According to r²SCAN, an O atom (bonded to 2 In and 1 Ga; 3.40 Å from the defect) at an O vacancy holding one H (charge +1; as H on metal; the missing O was bonded to 2 In and 2 Zn; nearest metals In at 1.9 Å, In at 2.4 Å, Zn at 2.8 Å, Zn at 2.8 Å and Zn at 3.0 Å) in a-InGaZnO4 cooled at a rate of 270 × 10¹² K/s (remark: not checked against measurements; a learned potential made the glass; without the cell's charged background, about 0.2 eV higher per unit of positive charge; with the core hole its sign may differ) has an O 1s BE shift (initial state only) vs. mean O BE of the defect-free film of 0.22 eV and a ΔE_B(O 1s, initial state) with respect to the same site in the defect-free cell of 0.09 eV.